DFT results

When the recoil ejection of AlF from the surface of rearranged form of amorphous Al2O3 with F, then modified (O replaced by 2 F: 5.4 per nm²) (kick along the outward normal to the group AlF as a whole with ligands that it shared with its neighbours, which has 1 Al-O, 3 Al-F and 1 F-Al bonds to the surface and whose Al lies 2.14 Å below the highest atom, 1.11 nm² cell at 0 K, one trajectory after a recoil of 13.33 eV, the departing fragment being the kicked atoms with any ligands that hung on them, less any that have broken away) is calculated with r2SCAN molecular dynamics (remark: a learned potential made the glass), the total on-site magnetic moment of the departing fragment's atoms at 7.3 fs is 0.00 μB, the total on-site magnetic moment of the departing fragment's atoms at 14.97 fs is 0.00 μB, the total on-site magnetic moment of the departing fragment's atoms at 24.33 fs is 0.00 μB, the total on-site magnetic moment of the departing fragment's atoms at 35.51 fs is 0.00 μB, the total on-site magnetic moment of the departing fragment's atoms at 50.03 fs is 0.00 μB and the total on-site magnetic moment of the departing fragment's atoms at 70.38 fs is 0.00 μB.

When the recoil ejection of HfCl2 from the surface of amorphous HfO2 surface with 6.7 nm⁻² OH, modified by OH→Cl replacement at 3.3 nm⁻² (kick along the outward normal to the group HfCl2 as a whole with ligands that it shared with its neighbours, which has 5 Hf-O and 2 Cl-Hf bonds to the surface and whose Hf lies 3.39 Å below the highest atom, 1.19 nm² cell at 0 K, one trajectory after a recoil of 19.18 eV, the departing fragment being the kicked atoms with any ligands that hung on them, less any that have broken away) is calculated with r2SCAN molecular dynamics (remark: may be off, as the trajectory didn't conserve energy well; a learned potential made the glass), the total on-site magnetic moment of the departing fragment's atoms at 142.3 fs is 0.00 μB, the total on-site magnetic moment of the departing fragment's atoms at 184.3 fs is 0.00 μB, the total on-site magnetic moment of the departing fragment's atoms at 246.81 fs is 0.00 μB, the total on-site magnetic moment of the departing fragment's atoms at 370.31 fs is 0.00 μB and the total on-site magnetic moment of the departing fragment's atoms at 503.22 fs is 0.00 μB.

We ran r2SCAN molecular dynamics on the recoil ejection of SiF from the surface of Si(100)-(2×1) surface with all dimers doubly occupied by F (one per dimer atom) (kick 50° from the outward normal at a random open azimuth to the group SiF as a whole, which has 3 Si-Si bonds to the surface and whose Si lies 1.51 Å below the highest atom, 1.18 nm² cell at 0 K, one trajectory after a recoil of 7.925 eV, the departing fragment being the kicked atoms with any ligands that hung on them, less any that have broken away) (remark: may be off, as the trajectory didn't conserve energy well) and found that its total on-site magnetic moment of the departing fragment's atoms at 15.67 fs is 0.00 μB, its total on-site magnetic moment of the departing fragment's atoms at 31.3 fs is 0.00 μB, its total on-site magnetic moment of the departing fragment's atoms at 60.36 fs is 0.00 μB, its total on-site magnetic moment of the departing fragment's atoms at 96.18 fs is 0.00 μB, its total on-site magnetic moment of the departing fragment's atoms at 148.48 fs is 0.00 μB and its total on-site magnetic moment of the departing fragment's atoms at 194.25 fs is 0.00 μB.

When the recoil ejection of TiCl from the surface of TiN(100), initially bare, with N swapped for 3 Cl at 1.4 nm⁻² (kick along the outward normal to the group TiCl as a whole with ligands that it shared with its neighbours, which has 4 Ti-N and 3 Cl-Ti bonds to the surface and whose Ti lies 2.53 Å below the highest atom, 0.71 nm² cell at 0 K, one trajectory after a recoil of 9.946 eV, the departing fragment being the kicked atoms with any ligands that hung on them, less any that have broken away) is calculated with r2SCAN molecular dynamics, the total on-site magnetic moment of the departing fragment's atoms at 100.04 fs is 1.38 μB, the total on-site magnetic moment of the departing fragment's atoms at 118.9 fs is 1.37 μB, the total on-site magnetic moment of the departing fragment's atoms at 135.15 fs is 1.55 μB, the total on-site magnetic moment of the departing fragment's atoms at 154.79 fs is 1.64 μB and the total on-site magnetic moment of the departing fragment's atoms at 180.05 fs is 1.64 μB.